DFT results

PET-OMAD-S (machine-learned potential) gives Cu4TiS4 (space group I-42m, No. 121) a formation energy of -0.7 eV/atom.
r²SCAN-L predicts that Pd2B (space group Pnnm, No. 58) has a calculated bandgap of 0.0 eV.
r2SCAN gives MgCdHg2Te4 (space group P-42m) an electron effective mass m* of 0.07 m_0.
optB88-vdW gives ZrZnAl2 (space group P4/mmm, No. 123) an electronic DOS in a window of about ±0.2 eV centered on the Fermi energy of 0.251 states/eV per atom.
HSE06 predicts that Ti2VRh (space group P4/mmm) has a lowest zone-centre optic mode frequency (negative when imaginary) of 167.2 cm^-1.
PET-OMat-S (machine-learned potential) gives AgHgBi2As2 (space group Pm, No. 6) a bulk modulus of 35 GPa.
LDA gives MgBe3O4 (space group Cm, No. 8) a polycrystalline transverse sound velocity of 5.395 km/s and an elastic Debye temperature θD of 900.6 K.
HSE06 gives SrPt4Ag (space group F-43m, No. 216) a calculated bandgap of 0.0 eV.